{"compound": "spinel MgIn2O4", "system": "neutral In vacancy, 28-atom supercell", "method": "HSE06", "remark": "doubtful", "net spin moment of the cell [μB]": 3}
{"compound": "Ag2Se", "space_group": "P212121", "system": "(100) surface, 9.0 Å film", "method": "rSCAN", "ionization potential [eV]": 5.65}
{"compound": "rhombohedral In2SeS", "space_group": "R3m, no. 160", "system": "2D form, 2 ML", "method": "LDA", "ionization potential [eV]": 5.92}
{"compound": "C16 Zr2Rh(101) surface", "system": "film thickness 8.4 Å", "method": "WC", "work function [eV]": 3.18}
{"compound": "MoSn2S6", "space_group": "R-3", "system": "sheet, 2 layers", "method": "rev-vdW-DF2", "remark": "doubtful: the cells may differ in a second way, such as a distortion that only some of them made, so their differences needn't come from the stated change", "work function [eV]": 6.04}
{"compound": "Co", "space_group": "Fm-3m", "system": "neutral N interstitial, 27-atom cell", "method": "PBEsol", "largest shift of a host atom [Å]": 0.085}
{"compound": "zinc-blende AlAs", "space_group": "F-43m", "system": "(110) surface, 8.1 Å film", "method": "r2SCAN+rVV10", "ionization potential [eV]": 5.68, "experiment": "AlAs (F-43m): ionisation energy = 6 eV"}
{"compound": "tetragonal HfZrSi2O8", "space_group": "I-4m2, no. 119", "method": "PBE", "volume [Å³/atom]": 11.2}
{"compound": "hexagonal BaFe2S4", "space_group": "P6_3, no. 173", "method": "LDA", "calculated widest gap near the Fermi level [eV]": 0.310, "calculated gap between filled and empty levels [eV]": 0.310}
{"compound": "cubic PbSiO3", "space_group": "Pm-3m, no. 221", "method": "PBEsol", "remark": "doubtful", "density [g/cm³]": 9.200, "experiment": "PbSiO3 (phase not stated): density = 6.49 g/cm³ (given as specific gravity)"}
{"compound": "PtSTe", "system": "2D form", "method": "HSE06@PBE", "remark": "doubtful", "electron affinity [eV]": 5.14}
{"compound": "KCrS2", "space_group": "R-3m", "system": "neutral Cr vacancy, 28-atom cell", "method": "PBE", "mean outward shift of the defect site's first shell of neighbours [Å]": 0.267, "largest shift of a host atom [Å]": 0.289}
{"compound": "tetragonal Tl2ScAlF8", "space_group": "I4/mmm, no. 139", "method": "PBE", "remark": "doubtful: it includes the strain energy of another functional's geometry", "energy of mixing from TlAlF4 and TlScF4 in the P4/mmm structure [meV/atom]": -7.298}
{"compound": "tetragonal TiCoNiSi6(100) surface", "space_group": "I4mm, no. 107", "system": "film thickness 7.3 Å", "method": "r2SCAN+rVV10", "remark": "doubtful: it includes the strain energy of another functional's geometry", "surface energy [J/m2]": 1.80}
{"compound": "orthorhombic Na4SbVAs4(010) surface", "space_group": "I222, no. 23", "system": "film thickness 10.5 Å", "method": "PBE", "mean distance to the nearest neighbour [Å]": 2.642, "distance between the film's outermost nuclei [Å]": 10.18, "shortest distance between two atoms [Å]": 2.309}
{"compound": "trigonal AgCu2(10-10) surface", "space_group": "P-3m1, no. 164", "system": "film thickness 9.3 Å", "method": "r²SCAN", "work function [eV]": 4.48}